DFT results

crystal  symmetry  method  result
Be1 K2 O2  P21/c  r²SCAN+rVV10  density 2.55 g/cm³; cohesive energy 4.33 eV/atom
S-doped Al24Ga24N48  -  VASP (PBEsol, Makov-Payne)  (+/−) depth -0.747 eV; optical ionisation energy -0.180 eV
Ag1 In1 O7 P2  P21/c  r²SCAN  hole self-trapping energy 1.07 eV; depth of the self-trapped hole's level 2.17 eV
Au1 Mg1 Pt1  Cmmm  r²SCAN  net moment 0.0 μB/atom